Computed values

the Ru/o-Hf$_{0.5}$Zr$_{0.5}$O$_{2}$/Ru stack in short circuit ((111)-oriented Pca2_1 film, (0001)-oriented metal) (6 cation planes thick, ordered alloy, hcp Ru strained to fit the film, abrupt single-domain model, polarization counted from cubic fluorite, with 1/2 O added for each outermost cation at its top interface, at the top electrode) was studied in PBEsol with a finer k-mesh on r2SCAN+rVV10 geometries (remark: the same calculation in r2SCAN+rVV10 missed its lab check; includes any change in the interface's bonding), where its Δφ$_{Bn}$ on switching P from pointing toward the electrode to pointing away from it equals -0.13 eV.